Heusler Co2TiAl (Fm-3m)
functional: DFT (r2SCAN)
net magnetic moment μ: 0.0 μ_B/atom
measured: saturation moment per atom = 0.175 μB (L2_1)